* Pt(111) (clean surface), reaction Hf(NMe2)4 → C8H23HfN4* + H* (by C-H scission; Hf(NMe2)4 = tetrakis(dimethylamido)hafnium) at a full inhibitor layer of trimethoxy(propyl)silane (bound by Si(nPr)(OMe)3 → SiC6H15O3* + ½ H2; 1.8 per nm²), 1.67 nm² supercell, gas pressure 10 Pa: transition-state theory on r²SCAN+rVV10 (remark: not checked against measurements; assumes that the H is carried off; with estimated vibrations) log10 of the net rate per site in s⁻¹, ignoring competing reactions (150 °C) -2.3, log10 of the net rate per site in s⁻¹, ignoring competing reactions (250 °C) -3.0, log10 of the net rate per site in s⁻¹, ignoring competing reactions (350 °C) -3.5
* OH-covered wurtzite CoO(0001) (5.7 bridging OH/nm²) as a model for the native oxide on Co, reaction MoCl5 → MoCl4* + Cl*, 1.40 nm² supercell, gas pressure 10 Pa: transition-state theory on r²SCAN+rVV10 (remark: this method missed its lab check on sticking probabilities; a higher saddle may lie on the way; a lower path may exist; includes a rearrangement of the surface; its electronic state is in doubt; other bonds change too; the product can fall back, so it assumes a further step that takes 1 s) log10 of the net rate per site in s⁻¹, ignoring competing reactions (150 °C) -0.9, log10 of the net rate per site in s⁻¹, ignoring competing reactions (250 °C) -0.7, log10 of the net rate per site in s⁻¹, ignoring competing reactions (350 °C) -0.6, log10 of the net rate per site in s⁻¹, ignoring competing reactions (450 °C) -0.5
* amorphous SiO₂ film surface with an areal OH density of 4.1/nm², reaction Ru(tmm)(CO)3 → Ru(tmm)(CO)2* + CO (Ru(tmm)(CO)3 = tricarbonyl(trimethylenemethane)ruthenium) at a full inhibitor layer of methanesulfonic acid (bound by MeSO3H + OH* → CH3SO3* + H2O; 3.4 per nm²), less one molecule per cell,, 1.45 nm² supercell, gas pressure 10 Pa: transition-state theory on rev-vdW-DF2//r²SCAN+rVV10 (remark: not checked against measurements; a product has no bond to the surface, and might desorb; one patch of a glass that a learned potential made; the slab has a lower form; with estimated vibrations) log10 of the net rate per site in s⁻¹, ignoring competing reactions (150 °C) -16.9, log10 of the net rate per site in s⁻¹, ignoring competing reactions (250 °C) -14.0, log10 of the net rate per site in s⁻¹, ignoring competing reactions (350 °C) -12.0
* bare W(110), reaction AlEt3 → AlEt2* + Et* (AlEt3 = triethylaluminium) at a full inhibitor layer of (dimethylamino)trimethylsilane (bound by SiMe3(NMe2) → SiC5H14N* + ½ H2; 2.0 per nm²), 1.48 nm² cell, gas at 10 Pa: transition-state theory on optB88-vdW//r²SCAN+rVV10 (remark: not checked against measurements; from a constrained structure, not a true saddle; the product can fall back, so it assumes a further step that takes 1 s; the top may be a constrained point on the way into the layer; with estimated vibrations) log10 of the net rate per site in s⁻¹, ignoring competing reactions (150 °C) -2.6, log10 of the net rate per site in s⁻¹, ignoring competing reactions (250 °C) -4.7, log10 of the net rate per site in s⁻¹, ignoring competing reactions (350 °C) -6.4
* Ru(0001) (clean surface), reaction RuCpEt(CO)2 → Ru(C5H5)Et(CO)* + CO* (RuCpEt(CO)2 = dicarbonyl(cyclopentadienyl)(ethyl)ruthenium) at a full inhibitor layer of bis(dimethylamino)dimethylsilane (bound by SiMe2(NMe2)2 → SiC6H17N2* + ½ H2; 1.9 per nm²), less one molecule per cell,, 1.57 nm² supercell, gas pressure 10 Pa: transition-state theory on r²SCAN+rVV10 (remark: not checked against measurements; an unconfirmed saddle; with estimated vibrations) log10 of the net rate per site in s⁻¹, ignoring competing reactions (150 °C) 4.2, log10 of the net rate per site in s⁻¹, ignoring competing reactions (250 °C) 4.2, log10 of the net rate per site in s⁻¹, ignoring competing reactions (350 °C) 4.1
* amorphous Ta2O5 with 4.7 OH per nm², reaction [C6H6N]* + Ru(tmm)(CO)3 → [C6H6N]Ru(tmm)(CO)2* + CO (Ru(tmm)(CO)3 = tricarbonyl(trimethylenemethane)ruthenium) at a full inhibitor layer of aniline (bound by aniline + OH* → C6H6N* + H2O; 3.9 per nm²), less one molecule per cell,, 1.27 nm² cell, gas at 10 Pa: transition-state theory on ωB97M-V//r²SCAN+rVV10 (remark: not checked against measurements; from a constrained structure, not a true saddle; one patch of a glass that a learned potential made; the slab has a lower form; with estimated vibrations) log10 of the net rate per site in s⁻¹, ignoring competing reactions (150 °C) -20.2, log10 of the net rate per site in s⁻¹, ignoring competing reactions (250 °C) -16.6, log10 of the net rate per site in s⁻¹, ignoring competing reactions (350 °C) -14.1
* Cu(111) (clean surface), reaction HfCpCl3 → HfCl3* + C5H5* (HfCpCl3 = trichloro(cyclopentadienyl)hafnium) at a full inhibitor layer of butanethiol (bound by BuSH → C4H9S* + ½ H2; 6.1 per nm²), 1.48 nm² supercell, gas pressure 10 Pa: transition-state theory on rev-vdW-DF2//r²SCAN+rVV10 (remark: not checked against measurements; a surface atom is drawn up, over an unknown barrier; from a constrained structure, not a true saddle; its electronic state is in doubt; the final products' energy is unknown; with estimated vibrations) log10 of the net rate per site in s⁻¹, ignoring competing reactions (150 °C) -49.2, log10 of the net rate per site in s⁻¹, ignoring competing reactions (250 °C) -40.0, log10 of the net rate per site in s⁻¹, ignoring competing reactions (350 °C) -33.8
* amorphous Si₃N₄ with 4.3 NH₂ and 4.3 NH per 100 Å² of surface, reaction N-H* + Ru(EtCp)(dmpd) → N-Ru(EtCp)* + Hdmpd (Ru(EtCp)(dmpd) = (2,4-dimethylpentadienyl)(ethylcyclopentadienyl)ruthenium) at a full inhibitor layer of acetylacetone (enol) (bound by Hacac + NH2* → C5H7O2* + NH3; 3.4 per nm²), less one molecule per cell,, 1.16 nm² supercell, gas pressure 10 Pa: transition-state theory on rev-vdW-DF2//r²SCAN+rVV10 (remark: not checked against measurements; a higher saddle may lie on the way; crowded by its periodic images; from a constrained structure, not a true saddle; its edge-sharing tetrahedra may be unusually reactive; one patch of a glass that a learned potential made; the constraint may raise the top; the separated products may be too high; the slab has a lower form; with estimated vibrations) log10 of the net rate per site in s⁻¹, ignoring competing reactions (150 °C) -27.9, log10 of the net rate per site in s⁻¹, ignoring competing reactions (250 °C) -22.9, log10 of the net rate per site in s⁻¹, ignoring competing reactions (350 °C) -19.4
* m-ZrO₂(-111) hydroxylated with 4.5 bridging OH nm⁻², reaction [C6H5N]H* + MoO2Cl2 → [C6H5N]MoO2Cl* + HCl at a full inhibitor layer of aniline (bound by aniline + OH* → C6H6N* + H2O; 2.3 per nm²), less one molecule per cell,, 1.33 nm² supercell, gas pressure 10 Pa: transition-state theory on HSE06-D3(BJ)//r²SCAN+rVV10 (remark: not checked against measurements; an upper limit; with estimated vibrations) log10 of the net rate per site in s⁻¹, ignoring competing reactions (250 °C) 4.2, log10 of the net rate per site in s⁻¹, ignoring competing reactions (400 °C) 4.2, log10 of the net rate per site in s⁻¹, ignoring competing reactions (550 °C) 4.1
* Mo(110) (clean surface), reaction [C4H9S]* + GaMe3 → Me* + [C4H9S]GaMe2 (GaMe3 = trimethylgallium) at a full inhibitor layer of butanethiol (bound by BuSH → C4H9S* + ½ H2; 5.9 per nm²), less one molecule per cell,, 1.54 nm² supercell, gas pressure 10 Pa: transition-state theory on optB88-vdW//r²SCAN+rVV10 (remark: not checked against measurements; from a constrained structure, not a true saddle; the top may be a constrained point on the way into the layer; with estimated vibrations) log10 of the net rate per site in s⁻¹, ignoring competing reactions (150 °C) -14.0, log10 of the net rate per site in s⁻¹, ignoring competing reactions (250 °C) -11.5, log10 of the net rate per site in s⁻¹, ignoring competing reactions (350 °C) -9.8
* amorphous Al2O3 with 7.2 OH per nm², reaction Mo(CO)6 → Mo(CO)5* + CO at a full inhibitor layer of methanesulfonic acid (bound by MeSO3H + OH* → CH3SO3* + H2O; 3.6 per nm²), less one molecule per cell,, 1.11 nm² cell, gas at 10 Pa: transition-state theory on r²SCAN+rVV10 (remark: not checked against measurements; from a constrained structure, not a true saddle; one patch of a glass that a learned potential made; the slab has a lower form; with estimated vibrations) log10 of the net rate per site in s⁻¹, ignoring competing reactions (150 °C) -13.7, log10 of the net rate per site in s⁻¹, ignoring competing reactions (250 °C) -11.0, log10 of the net rate per site in s⁻¹, ignoring competing reactions (350 °C) -9.2
* bare C54-TiSi2(001), reaction MoCl5 → MoCl4* + Cl* at a full inhibitor layer of acetic acid (bound by AcOH → C2H3O2* + H*; 3.2 per nm²), less one molecule per cell,, 1.57 nm² cell, gas at 10 Pa: transition-state theory on r²SCAN+rVV10 (remark: not checked against measurements; the slab has a lower form; with estimated vibrations) log10 of the net rate per site in s⁻¹, ignoring competing reactions (250 °C) 4.1, log10 of the net rate per site in s⁻¹, ignoring competing reactions (400 °C) 4.1, log10 of the net rate per site in s⁻¹, ignoring competing reactions (550 °C) 4.0
* bare Si(100), with buckled dimers (p(2×2)), reaction PH2(tBu) → PH(tBu)* + H* (PH2(tBu) = (tert-butyl)phosphine), 1.18 nm² cell, gas at 10 Pa: transition-state theory on optB88-vdW//r²SCAN+rVV10 (remark: r2SCAN+rVV10 missed its lab check on sticking probabilities; a by-product's leaving isn't counted; a lower path may exist; the product can fall back, so it assumes a further step that takes 1 s) log10 of the net rate per site in s⁻¹, ignoring competing reactions (150 °C) 4.4, log10 of the net rate per site in s⁻¹, ignoring competing reactions (250 °C) 4.1, log10 of the net rate per site in s⁻¹, ignoring competing reactions (350 °C) 3.2, log10 of the net rate per site in s⁻¹, ignoring competing reactions (450 °C) 1.1
* bare WC(0001), ending in W, reaction [C6H5N]H* + Ru(EtCp)2 → [C6H5N]Ru(EtCp)* + EtCpH (Ru(EtCp)2 = bis(ethylcyclopentadienyl)ruthenium) at a full inhibitor layer of aniline (bound by aniline → C6H6N* + ½ H2; 3.4 per nm²), 0.88 nm² cell, gas at 10 Pa: transition-state theory on rev-vdW-DF2//r²SCAN+rVV10 (remark: not checked against measurements; crowded by its periodic images; the product can fall back, so it assumes a further step that takes 1 s; with estimated vibrations) log10 of the net rate per site in s⁻¹, ignoring competing reactions (150 °C) -16.5, log10 of the net rate per site in s⁻¹, ignoring competing reactions (250 °C) -16.0, log10 of the net rate per site in s⁻¹, ignoring competing reactions (350 °C) -13.7
* AlN(0001) with 3/4 ML NH₂ and 1/4 ML NH₃ on the top-layer Al atoms, reaction N-H* + Ru(dmpd)2 → N-Ru(dmpd)* + Hdmpd (Ru(dmpd)2 = bis(2,4-dimethylpentadienyl)ruthenium), 1.00 nm² supercell, gas pressure 10 Pa: transition-state theory on r²SCAN+rVV10 (remark: this method missed its lab check on sticking probabilities; a lower path may exist; an upper limit; the polar slab has an unscreened field) log10 of the net rate per site in s⁻¹, ignoring competing reactions (150 °C) -25.0, log10 of the net rate per site in s⁻¹, ignoring competing reactions (250 °C) -20.4, log10 of the net rate per site in s⁻¹, ignoring competing reactions (350 °C) -17.3, log10 of the net rate per site in s⁻¹, ignoring competing reactions (450 °C) -14.9
* amorphous HfO₂ film surface with an areal OH density of 6.7/nm², reaction Hf(NMe2)4 → HfC8H24N4(H)* (in which the surface's O-H bond parts, with what it took from the surface in brackets; Hf(NMe2)4 = tetrakis(dimethylamido)hafnium) at a full inhibitor layer of hexanethiol (bound by HexSH + OH* → C6H13S* + H2O; 4.2 per nm²), less one molecule per cell,, 1.19 nm² supercell, gas pressure 10 Pa: transition-state theory on HSE06-D3(BJ)//r²SCAN+rVV10 (remark: not checked against measurements; from a constrained structure, not a true saddle; one patch of a glass that a learned potential made; the product can fall back, so it assumes a further step that takes 1 s; the reference layer relaxed to a lower form; the top may be a constrained point on the way into the layer; with estimated vibrations) log10 of the net rate per site in s⁻¹, ignoring competing reactions (150 °C) -10.2, log10 of the net rate per site in s⁻¹, ignoring competing reactions (250 °C) -12.2, log10 of the net rate per site in s⁻¹, ignoring competing reactions (350 °C) -13.6
* amorphous Si₂N₂O surface terminated with 1.7 NH₂, 3.4 OH and 3.4 NH groups per nm², reaction N-H* + B2H6 → N-B2H5* + H2, 1.18 nm² supercell, gas pressure 10 Pa: transition-state theory on ωB97M-V//r²SCAN+rVV10 (remark: r2SCAN+rVV10 missed its lab check on sticking probabilities; a lower path may exist; its edge-sharing tetrahedra may be unusually reactive; one patch of a glass that a learned potential made; other bonds change too; the slab has a lower form; with estimated vibrations) log10 of the net rate per site in s⁻¹, ignoring competing reactions (150 °C) -11.3, log10 of the net rate per site in s⁻¹, ignoring competing reactions (250 °C) -8.9, log10 of the net rate per site in s⁻¹, ignoring competing reactions (350 °C) -7.3, log10 of the net rate per site in s⁻¹, ignoring competing reactions (450 °C) -6.1
* bare TiN(100), reaction Ru(dmbd)(CO)3 → Ru(CO)3* + dmbd* (Ru(dmbd)(CO)3 = tricarbonyl(2,3-dimethylbutadiene)ruthenium) at a full inhibitor layer of pyridine (bound by pyridine → C5H4N* + ½ H2; 4.5 per nm²), 1.78 nm² cell, gas at 10 Pa: transition-state theory on r²SCAN+rVV10 (remark: not checked against measurements; from a constrained structure, not a true saddle; its electronic state is in doubt; the final products' energy is unknown; with estimated vibrations) log10 of the net rate per site in s⁻¹, ignoring competing reactions (150 °C) -67.8, log10 of the net rate per site in s⁻¹, ignoring competing reactions (250 °C) -55.5, log10 of the net rate per site in s⁻¹, ignoring competing reactions (350 °C) -47.1
* hydroxylated wurtzite ZnO(0001), with 5.6 bridging OH per nm², reaction OH* + BuSH → SBu* + H2O (BuSH = butanethiol), 1.08 nm² cell, gas at 10 Pa: transition-state theory on r²SCAN+rVV10 (remark: this method missed its lab check on sticking probabilities; an upper limit; includes a rearrangement of the surface; no saddle was found; the polar slab has an unscreened field; with estimated vibrations) log10 of the net rate per site in s⁻¹, ignoring competing reactions (150 °C) 4.4, log10 of the net rate per site in s⁻¹, ignoring competing reactions (250 °C) 4.4, log10 of the net rate per site in s⁻¹, ignoring competing reactions (350 °C) 4.3, log10 of the net rate per site in s⁻¹, ignoring competing reactions (450 °C) 4.3